Computed values

When Br5ClNbRb2 in No. 107 is calculated with r2SCAN+rVV10, the average Bader volume of Rb is 28.4 Å³, the average Bader volume of Nb is 13.0 Å³, the average Bader volume of Br is 36.4 Å³ and the average Bader volume of Cl is 31.5 Å³.
When AuCa4Ga in No. 15 is calculated with r2SCAN meta-GGA, the average Bader volume of Ca is 19.5 Å³, the average Bader volume of Au is 59.1 Å³ and the average Bader volume of Ga is 48.4 Å³.
We ran r2SCAN meta-GGA on CPuRe2Si in No. 63 and found that its average Bader volume of Pu is 18.9 Å³, its average Bader volume of Re is 17.2 Å³, its average Bader volume of Si is 13.3 Å³ and its average Bader volume of C is 12.1 Å³.
We ran r2SCAN+rVV10 on KTl2RhBr6 in P21/c and found that its average Bader volume of K is 21.1 Å³, its average Bader volume of Tl is 31.3 Å³, its average Bader volume of Rh is 14.6 Å³ and its average Bader volume of Br is 35.0 Å³.